DFT results

* Ca₂ScSbO₆ (space group P2₁/c): r²SCAN optical permittivity ε_opt 3.89, lattice contribution to the permittivity ε_latt 13.9, index of refraction (n) 1.97, birefringence magnitude 0.013, sub-bandgap reflectance 0.107, optical polarizability 14.2 Å³ per formula unit